{"compound": "Cd8SSe4Te3", "space_group": "P3m1, no. 156", "system": "-1% biaxial strain in the (0001) plane", "method": "Stillinger-Weber (force field)", "ΔE vs. the undeformed cell [meV per atom]": 1.756, "average in-plane stress (tensile positive) [GPa]": -0.962}
{"compound": "SrLuCuS3", "space_group": "Cmcm, no. 63", "system": "+3% biaxial strain in the (001) plane", "method": "PBE", "ΔE vs. the undeformed cell [meV per atom]": 14.46, "average in-plane stress (tensile positive) [GPa]": 3.561}
{"compound": "TiMoC", "space_group": "I-4m2", "system": "+1% biaxial strain in the (001) plane, other dimensions held", "method": "PET-OMat-S (machine-learned potential)", "ΔE vs. the undeformed cell [meV per atom]": 4.368, "average in-plane stress (tensile positive) [GPa]": 5.192}
{"compound": "AgAlS2", "space_group": "P3m1, no. 156", "system": "+1% uniaxial strain along [1-100]", "method": "AM05", "ΔE vs. the undeformed cell [meV per atom]": 0.549, "σ (uniaxial, tension positive) [GPa]": 1.014}
{"compound": "Pd3HgCd3Sn", "space_group": "Pm, no. 6", "system": "+1% biaxial strain in the (100) plane", "method": "SevenNet-l3i5 (machine-learned potential)", "ΔE vs. the undeformed cell [meV per atom]": 1.189, "average in-plane stress (tensile positive) [GPa]": 0.979}
{"compound": "rutile GeO2", "space_group": "P42/mnm, no. 136", "system": "-1% biaxial strain in the (001) plane", "method": "PBEsol", "ΔE vs. the undeformed cell [meV per atom]": 2.549, "average in-plane stress (tensile positive) [GPa]": -4.051}
{"compound": "BiRuO3", "space_group": "R3c, no. 161", "system": "+1.5% biaxial strain in the (0001) plane", "method": "MACE-MPA-0 (machine-learned potential)", "ΔE vs. the undeformed cell [meV per atom]": 3.832, "average in-plane stress (tensile positive) [GPa]": 3.231}
{"compound": "TaNb3P4", "space_group": "C2, no. 5", "system": "+1.5% uniaxial strain along [100]", "method": "PET-OMAD-S (machine-learned potential)", "ΔE vs. the undeformed cell [meV per atom]": 3.509, "σ (uniaxial, tension positive) [GPa]": 4.884}